formula; symmetry; system; functional; density of states within about 0.4 eV of the Fermi level [states/eV per atom]
La3Pd2CuAl3; P31m; Zr substituting for La, 1 in 9; r²SCAN; 0.510
trigonal Ca₃AuAl₃Ge₂; P31m; neutral point defect Ge(Ca), 27-atom supercell; r²SCAN; 0.180
orthorhombic dicalcium cuprate; Immm; point defect P(Cu), on 1 of 5 sublattice sites; r2SCAN+D3(BJ)-ATM; 0.122
tetragonal TaNbC₂; P4/nmm; point defect Mo(Nb), on 1 of 8 sublattice sites; HSE12; 0.257